Measurements on unstrained SnO2 (cassiterite (rutile type), P42/mnm) find a density of 6.8 g/cm³. Measurements on unstrained SnO2 (tetragonal, P42/mnm) find a = 4.737, c = 3.185 Å. With r2SCAN meta-GGA, we obtain for rutile SnO2 (P42/mnm) (-0.8% biaxial strain in the (001) plane) a lattice constant a of 4.722 Å, a lattice constant c of 3.219 Å, a density of 6.974 g/cm³, a mean distance to the nearest neighbour of 2.043 Å, a shortest distance from Sn to its first shell of neighbours of 2.043 Å and a longest distance from Sn to its first shell of neighbours of 2.066 Å.
With r2SCAN meta-GGA, we obtain for trigonal VNb$_{5}$Ta$_{2}$N$_{8}$ (P3m1, #156) a lattice constant a of 3.148 Å, a lattice constant c of 23.77 Å, a density of 8.051 g/cm³, a mean distance to the nearest neighbour of 1.955 Å, a shortest distance from V to its first shell of neighbours of 1.854 Å and a longest distance from V to its first shell of neighbours of 1.920 Å.